NbFe4Pd (F-43m), neutral niobium-on-palladium antisite, 24-atom cell, chemical potentials of the pure elements by HSE (remark: doubtful: it includes the strain energy of another functional's geometry) → formation energy E_f 1.22 eV
Zr4InN (P2/m), neutral nitrogen vacancy, 24-atom cell, chemical potentials of the pure elements by r²SCAN → formation energy E_f 4.15 eV
Ti2Ta2CoAl7 (Imm2), neutral H interstitial, 24-atom cell, from the pure elements by PET-OMat-S (machine-learned potential) → formation energy E_f 0.04 eV
Y3Sc2GaN6 (Cm), neutral nitrogen vacancy (next to 1 Sc and 5 Y), 36-atom cell, chemical potentials of the pure elements by mBEEF (remark: doubtful: it includes the strain energy of another functional's geometry) → formation energy E_f 4.16 eV
Ge6SiC (R3m), neutral silicon vacancy, 32-atom cell, chemical potentials of the pure elements by r²SCAN → formation energy E_f 3.16 eV
WMo2VTe8 (P3m1), neutral molybdenum vacancy (site 1 of 2), 36-atom cell, chemical potentials of the pure elements by MACE-MPA-0 (machine-learned potential) (remark: doubtful: it includes the strain energy of another functional's geometry) → formation energy E_f 2.11 eV
Ir2RhPt (P4/mmm), neutral Rh-on-Ir antisite, 32-atom cell, from the pure elements by HSE (remark: doubtful: it includes the strain energy of another functional's geometry) → formation energy E_f -0.21 eV
Sc8C3Se4O (R-3m), neutral hydrogen interstitial, 32-atom cell, chemical potentials of the pure elements by HSE (remark: doubtful: it includes the strain energy of another functional's geometry) → formation energy E_f 0.48 eV
ordered NbAs0.375P0.625 (Cmm2), neutral arsenic-on-phosphorus antisite (site 2 of 3), 32-atom cell, chemical potentials of the pure elements by HSE (remark: doubtful: it includes the strain energy of another functional's geometry) → formation energy E_f 0.58 eV
TiMo6Co (C2/m), neutral titanium-on-molybdenum antisite (next to 2 Co, 10 Mo and 2 Ti), 24-atom cell, chemical potentials of the pure elements by r²SCAN → formation energy E_f -0.51 eV
TaMoSe4, neutral selenium vacancy (next to 1 Mo and 2 Ta) in a sheet, 36-atom cell, chemical potentials of the pure elements by MS0 (remark: doubtful: it includes the strain energy of another functional's geometry) → formation energy E_f 2.52 eV
K3Ag3Sb2 (R-3m), neutral potassium self-interstitial, 32-atom cell, chemical potentials of the pure elements by PET-OMat-S (machine-learned potential) → formation energy E_f 0.55 eV
BaSrSi (F-43m), neutral silicon vacancy, 24-atom cell, chemical potentials of the pure elements by N12 (remark: doubtful: it includes the strain energy of another functional's geometry) → formation energy E_f 0.11 eV
Al7P6As (Imm2), neutral aluminum-on-phosphorus antisite (site 2 of 3), 28-atom cell, chemical potentials of the pure elements by r²SCAN → formation energy E_f 4.65 eV
Cd3B2O6 (P-1), neutral cadmium vacancy (site 3 of 3), 44-atom cell, chemical potentials of the pure elements by MACE-MPA-0 (machine-learned potential) → formation energy E_f 3.62 eV
Pb8SSe7 (Pmmm), neutral Pb vacancy (site 4 of 4), 32-atom cell, from the pure elements by BLYP (remark: doubtful: it includes the strain energy of another functional's geometry) → formation energy E_f 1.64 eV
TeSe2 (C2), neutral tellurium self-interstitial, supercell size: 24 atoms, chemical potential limit: Te-rich by rVV10 → formation energy E_f 2.23 eV
HfWRuC (P-6m2), neutral ruthenium vacancy (next to 6 Hf and 6 Ru), 32-atom cell, chemical potentials of the pure elements by vdW-DF-C09 (remark: doubtful: it includes the strain energy of another functional's geometry) → formation energy E_f 2.45 eV
YCu3Al2 (Cmmm), neutral Y-on-Cu antisite (12-fold site), 36-atom cell, from the pure elements by GGA-PBEsol → formation energy E_f 2.37 eV
Ga7AlAsSb7 (R3m), neutral Al-on-Ga antisite (site 2 of 7), 48-atom cell, from the pure elements by SG4 (remark: doubtful: it includes the strain energy of another functional's geometry) → formation energy E_f 0.11 eV
Mo4Cr (I4/m), neutral molybdenum vacancy, supercell size: 25 atoms, chemical potential limit: Mo-rich by r²SCAN → formation energy E_f 3.04 eV
BiSbTe (Pnma), neutral Sb vacancy, 24-atom cell, from the pure elements by r²SCAN → formation energy E_f 1.25 eV
La5PSe4 (I4/mmm), neutral selenium vacancy (site 1 of 2), 30-atom cell, chemical potentials of the pure elements by PET-OMAD-S (machine-learned potential) → formation energy E_f 3.80 eV
GeSi3C3Sn (C2), neutral silicon-on-tin antisite, 32-atom cell, chemical potentials of the pure elements by PET-MAD-S 1.6 (machine-learned potential) → formation energy E_f -1.08 eV
ordered NbW0.5Mo0.5 (P4/mmm), neutral carbon interstitial, 32-atom cell, chemical potentials of the pure elements by HSE (remark: doubtful: it includes the strain energy of another functional's geometry) → formation energy E_f -0.23 eV
TaMnCo2 (Fm-3m), neutral cobalt vacancy, 32-atom cell, chemical potentials of the pure elements by r²SCAN+rVV10 → formation energy E_f 2.27 eV
MoSeTe (P63mc), neutral tellurium vacancy, 24-atom cell, chemical potentials of the pure elements by rSCAN (remark: doubtful: it includes the strain energy of another functional's geometry) → formation energy E_f 2.43 eV
Ga8TeSe6S (P3m1), neutral gallium vacancy (site 6 of 8), 48-atom cell, chemical potentials of the pure elements by HSE06+D3(BJ) (remark: doubtful: it includes the strain energy of another functional's geometry) → formation energy E_f 1.79 eV
Sc3RuAg2 (P4/mmm), neutral scandium vacancy (14-fold site), 24-atom cell, chemical potentials of the pure elements by PET-MAD-S 1.6 (machine-learned potential) → formation energy E_f 1.86 eV
K2TlSbCl6 (R3), neutral K vacancy (site 2 of 2), 30-atom cell, from the pure elements by LDA (remark: doubtful: it includes the strain energy of another functional's geometry) → formation energy E_f 4.28 eV
Al7P4Sb3 (R3), neutral P-on-Sb antisite, 42-atom cell, from the pure elements by HSE (remark: doubtful: it includes the strain energy of another functional's geometry) → formation energy E_f -0.77 eV
Ti2Rh9Cu (P4/mmm), neutral rhodium vacancy (site 4 of 4), 48-atom cell, chemical potentials of the pure elements by r²SCAN → formation energy E_f 1.98 eV